ωB97M-V//r²SCAN+rVV10 predicts that GeCl4 adsorbed on Cl-terminated Si(100)-(2×1) with one Cl per dimer atom (coverage 0.85 per nm², intact) (remark: not checked against measurements) has an E_ad (negative values indicate attraction to the surface) of -0.34 eV. PBEsol ΔSCF on r²SCAN+rVV10 geometries predicts that a Cl atom (bonded to Si, and to Zn of the surface) of intact adsorbed SiMe3Cl on bare non-crystalline InGaZnO4 (coverage 0.86 per nm²) (remark: its lab check passed, but had no case like this; one small patch, and a learned potential made the glass; at best metastable, as a reacted form is lower) has a Cl 2p3/2 binding energy (referenced to the vacuum level of the adsorbate-free surface, calibrated to one measured line) of 206.06 eV. r²SCAN-D4//ωB97X-D3(BJ) predicts that the gas-phase dissociative ionization e⁻ + IrCp(CO)(PMe3) → IrCp(PMe3) + CO⁺ + 2 e⁻ (remark: not checked against measurements) has a thermochemical onset at 0 K of 17.20 eV. LAK on r²SCAN geometries gives an O atom (neighbours Ga at 1.87 Å (which has 4 O), In at 2.15 Å (5 O), In at 2.17 Å (5 O); 2.83 Å from the defect) at an O vacancy holding one H (charge +1; as H on metal; the missing O was bonded to 1 In, 1 Ga and 2 Zn; nearest metals Zn at 2.0 Å, Zn at 2.0 Å, In at 2.5 Å, Ga at 2.9 Å and Ga at 3.2 Å) in amorphous In-Ga-Zn-O (In:Ga:Zn = 3:1:2) (remark: such values missed their lab check; a learned potential made the glass) a ¹⁷O quadrupole coupling C_Q (eQV_zz/h) of 3.81 MHz and a quadrupolar asymmetry parameter η_Q of 0.43. r²SCAN on r²SCAN+rVV10 geometries predicts that the reaction Si-O + CH3OH → Si-OCH3 + H-O of one molecule with one Si-O bond in SiO2 (amorphous) (at one 1.62 Å bond picked for a low product, with the attacked Si bonded to 4 O, and the leaving O to 2 Si at an angle of 143° to the bond) (remark: not checked against measurements; a learned potential made the glass) has an E(pre-reaction complex) − E(empty glass) − E(free molecule) of -0.12 eV. LDA gives wurtzite ZnO doped with 8.33% Ca on the cation sites ((0001) film at +3% biaxial strain, one quasi-random Zn44Ca4O48 cell) (remark: not checked against measurements) a lattice parameter a of 3.328 Å and a c-axis length of 4.967 Å. HSE06 on r²SCAN geometries gives a Zn atom (neighbours O at 1.96, 2.04, 2.06, 2.11 and 2.11 Å; nearest metal In at 2.98 Å; 4.32 Å from the defect) at an O vacancy holding two H (charge +1; as two H on metals; the missing O was bonded to 2 In and 2 Zn; nearest metals Zn at 2.1 Å, In at 2.3 Å, In at 2.5 Å, In at 3.0 Å and Zn at 3.3 Å) in amorphous In-Zn oxide (In:Zn = 2:1) (remark: a learned potential made the glass; the structure isn't a minimum in HSE06; this form is never the stable one in HSE06) a local s spin magnetization inside the PAW sphere of 0.000 electrons, an atomic p spin population (PAW sphere) of 0.000 electrons and an on-site d spin population (PAW sphere) of 0.001 electrons. r²SCAN gives a lanthanum substitutional on silicon in 3C-carborundum (space group F-43m) (remark: this charge state isn't settled) a d_NN(La–C) at q = +2 of 2.20 Å and an off-centre displacement of the La atom at charge +2 of 0.38 Å. PBE0-D3(BJ) gives the gas-phase reaction [ScEt3]2 → 2 ScEt3 (remark: not checked against measurements) a 298 K dissociation enthalpy of 195.5 kJ mol⁻¹ and a molar reaction entropy Δ_rS_m at 298 K and 1 bar of 200 J/(mol K). r²SCAN predicts that an O atom (bonded to 2 In and 2 Zn; 2.85 Å from the defect) at an O vacancy (charge 0; the missing O was bonded to 4 Zn; nearest metals Zn at 1.5 Å, Zn at 1.9 Å, Zn at 2.2 Å, Zn at 2.3 Å and Zn at 3.3 Å) in amorphous oxide of In and Zn in the atomic ratio 1:3 (remark: such values missed their lab check; a learned potential made the glass; includes a lasting rearrangement of the glass) has a ¹⁷O quadrupole coupling C_Q (eQV_zz/h) of -2.41 MHz and a quadrupolar asymmetry parameter η_Q of 0.35. PBE0-D3(BJ)//ωB97X-D3(BJ) gives the gas-phase dissociation ZnEt(NH2) → ZnEt + NH2 (remark: not checked against measurements) a bond dissociation energy at 0 K of 3.43 eV. HSE06-D3(BJ)//r²SCAN+rVV10 gives the etch step (*Ge)(*GeH)2GeH + H2O(g) → (*GeH)2GeH(OH) + *GeH (H2O breaking the Ge-Ge back bond) on Ge(110), with one H on each top Ge atom (1.36 nm² cell) (remark: its k-points omit Γ, so the gap may be too wide) a calculated electronic gap of the starting thin slab model, counting surface states of 2.47 eV, a vacuum-referenced highest occupied eigenvalue of the slab prior to the step of -5.14 eV, a lowest unoccupied level of the slab relative to the vacuum level before reaction of -2.67 eV and a calculated post-reaction thin-slab bandgap (products adsorbed, surface states included) of 2.48 eV.